DFT results

Cs2ScH2P2O6Cl (P-3); DFT (r2SCAN); ΔEf -2.3 eV atom⁻¹
Ga3B19N16 (P-3m1); DFT (r2SCAN); ΔEf -1.1 eV atom⁻¹
Sn4BiPTe4 (Cm); DFT (r2SCAN); ΔEf -0.2 eV atom⁻¹
Rb2CuTaTe4 (Fddd); r2SCAN+rVV10; ΔEf -0.7 eV atom⁻¹
SnAlSr (P-6m2); DFT (r2SCAN); ΔEf -0.5 eV atom⁻¹
SrCdSn2O6 (P-1); hybrid DFT (HSE06); ΔEf -1.8 eV atom⁻¹
CdCl2 (P-3m1); HSE06+D3; ΔEf -1.3 eV atom⁻¹ [lab value: CdCl2 (C19, R-3m): formation enthalpy = -391.5 kJ/mol (298.15 K)]
Cu2AsO4 (Pnma); r2SCAN+U; ΔEf -1.1 eV atom⁻¹
Fe2CdF6 (P4_2/mnm); r2SCAN+U; ΔEf -2.5 eV atom⁻¹
MgRhAl4 (Pmma); DFT (r2SCAN); ΔEf -0.5 eV atom⁻¹
Ti2SiO5 (I41/amd); DFT (r2SCAN); ΔEf -3.1 eV atom⁻¹
Sn4Cd3BaP8 (P-4); DFT (r2SCAN); ΔEf -0.2 eV atom⁻¹
Mo4Nb7Hf (P-3m1); DFT (PBEsol); ΔEf -0.1 eV atom⁻¹
Bi3Pb6Tl (R-3m); r2SCAN+rVV10; ΔEf 0.1 eV atom⁻¹
Mg3H4O (P3m1); r2SCAN+rVV10; ΔEf -0.9 eV atom⁻¹
Ba6LaYB6O18 (R-3); DFT (r2SCAN); ΔEf -3.2 eV atom⁻¹
Bi2Te3 (R-3m); HSE06+D3; ΔEf -0.3 eV atom⁻¹ [lab value: formation enthalpy = -18.75 kcal/mol (298 K, thermochemical measurement)]
Mg11Ba2Tl2Sb2F34 (P-1); DFT (r2SCAN); ΔEf -3.5 eV atom⁻¹
WSnO4 (P2_1/c); DFT (r2SCAN); ΔEf -2.0 eV atom⁻¹ [lab value: WSnO4 (phase not stated): formation enthalpy = -1163 kJ/mol (298 K)]
Bi5Y6Te7 (Pccm); r2SCAN+rVV10; ΔEf -1.2 eV atom⁻¹
ZnSrO2 (Cmcm); DFT (r2SCAN); ΔEf -2.3 eV atom⁻¹
TiCdSiO5 (C2/c); HSE06+D3; ΔEf -2.6 eV atom⁻¹
Zn2Cu2LuP3 (R-3m); DFT (r2SCAN); ΔEf -0.6 eV atom⁻¹
W2ReB6 (Cmcm); DFT (r2SCAN); ΔEf -0.4 eV atom⁻¹